Au substituting for Sn in RbSn2Cl5 (space group Fmmm) (1 in 8) was studied in r²SCAN, where its lattice constant a equals 11.50 Å, its lattice constant b equals 11.61 Å, its lattice constant c equals 14.33 Å, its mean distance from the doped site to its 8 nearest neighbours equals 3.133 Å and its change in volume per atom equals 1.696 %.
Within HSE06+D3(BJ), a neutral sulfur vacancy (site 1 of 2) in Pt3S2Se2Te2 (space group P3m1) (36-atom simulation cell) is found to have a density of states within about 0.4 eV of the Fermi level of 0.236 states/eV per atom.
Within GFN1-xTB (tight binding), a neutral selenium vacancy (site 1 of 7) in TiPt4S3Se7 (space group P3m1) (45-atom simulation cell) (remark: doubtful: the average over energy may be far from the value at the Fermi level itself, and can even change the other way) is found to have a density of states within about 0.4 eV of the Fermi level of 0.558 states/eV per atom.
a NaAgIn2Te4(100) slab (space group I-42m) (6.4 Å thick film) was studied in PBEsol+D3(BJ), where its electron affinity equals 3.83 eV.
ScTeS2 (space group P2_1/m) was studied in rev-vdW-DF2, where its volume equals 21.1 Å³ per atom.
Neutral lanthanum on the zinc site (14-fold site) in La4PtZn3 (space group P4/mmm) (32-atom simulation cell) was studied in r²SCAN+rVV10, where its density of states within about 0.4 eV of the Fermi level equals 0.840 states/eV per atom.
Within GGA-PBEsol, a Sc6PtCu5(010) slab (space group Cmmm) (13.6 Å thick film) is found to have a calculated band gap of 0.00 eV.
Within r²SCAN+D3(BJ), a sheet of TiP2S6 (space group R3) (1 layer) is found to have a mean electron mass of 9.22 electron masses.
Within r²SCAN, Si substituting for Ge in La3GeS2 (space group P-3m1) (1 in 4) is found to have a substitution energy of 0.48 eV.
A (001)-oriented surface of silver sulfite (Ag2SO3) (space group P2_1/c) (9.4 Å thick film) was studied in HSE12, where its electron affinity equals 2.73 eV.
A (001) surface slab of CsHg2GaSe4 (approximately 9 Å thick, indexed in the ordered unit cell, with Zn on the outermost Hg sites) was studied in HSE, where its calculated smallest direct gap equals 2.705 eV.
Within mBEEF, NbNi6In (space group P4/mmm) is found to have a density of states within about 0.4 eV of the Fermi level of 0.455 states/eV per atom.